Calculated properties

## TiAgAl2 in I-4m2
MACE-MPA-0 (machine-learned potential) results
shear modulus (Hill average): 47.76 GPa
Young's modulus (Hill average): 125.0 GPa
elastic constant C11: 153.5 GPa
elastic constant C12: 113.5 GPa
elastic constant C13: 75.99 GPa
elastic constant C33: 149.2 GPa

## Cd2MgSSe2 in Imm2, no. 44
PET-MAD-S 1.6 (machine-learned potential) results
shear modulus (Hill average): 16.80 GPa
Young's modulus (Hill average): 45.46 GPa
Poisson's ratio (Hill average): 0.353
longitudinal speed of sound in a polycrystal: 4.030 km/s
transverse speed of sound in a polycrystal: 1.919 km/s
elastic Debye temperature: 215.1 K

## Ni3Pt2Y in P6/mmm, no. 191
PET-OMat-S (machine-learned potential) results
shear modulus (Hill average): 68.20 GPa
Young's modulus (Hill average): 178.9 GPa
elastic constant C11: 242.2 GPa
elastic constant C12: 123.8 GPa
elastic constant C13: 95.53 GPa
elastic constant C33: 310.8 GPa

## Co8Mn4Pb3Sb in Pm-3m, no. 221
SevenNet-0 (machine-learned potential) results
shear modulus (Hill average): 29.86 GPa
Young's modulus (Hill average): 84.65 GPa
highest zone-centre vibration of the computed cell: 213.7 cm⁻¹
energy of mixing from MnCo2Pb and MnCo2Sb in the Fm-3m structure: 2.525 meV/atom
Poisson's ratio (Hill average): 0.418
longitudinal speed of sound in a polycrystal: 4.455 km/s

## DyGdO8V2 in I-4m2, no. 119
SevenNet-l3i5 (machine-learned potential) results
shear modulus (Hill average): 42.62 GPa
Young's modulus (Hill average): 114.7 GPa
highest zone-centre vibration of the computed cell: 857.2 cm⁻¹
energy of mixing from GdVO4 and DyVO4 in the I41/amd structure: 0.966 meV/atom
Poisson's ratio (Hill average): 0.345
longitudinal speed of sound in a polycrystal: 5.765 km/s

## Cr5MgSe5Te3 in Cm, no. 8
SevenNet-0 (machine-learned potential) results
shear modulus (Hill average): 25.53 GPa
Young's modulus (Hill average): 66.94 GPa
highest zone-centre vibration of the computed cell: 299.1 cm⁻¹
Poisson's ratio (Hill average): 0.311
longitudinal speed of sound in a polycrystal: 4.089 km/s
transverse speed of sound in a polycrystal: 2.142 km/s

## FeSSe in P2_1/c, no. 14
PET-OMat-S (machine-learned potential) results
shear modulus (Hill average): 104.2 GPa
Young's modulus (Hill average): 248.2 GPa
Poisson's ratio (Hill average): 0.191
longitudinal speed of sound in a polycrystal: 6.671 km/s
transverse speed of sound in a polycrystal: 4.123 km/s
elastic Debye temperature: 548.1 K

## Sn4Ti7 in R-3m, no. 166
PET-OMAD-S (machine-learned potential) results
shear modulus (Hill average): 36.60 GPa
Young's modulus (Hill average): 98.68 GPa
Poisson's ratio (Hill average): 0.348
longitudinal speed of sound in a polycrystal: 4.862 km/s
transverse speed of sound in a polycrystal: 2.346 km/s
elastic Debye temperature: 297.5 K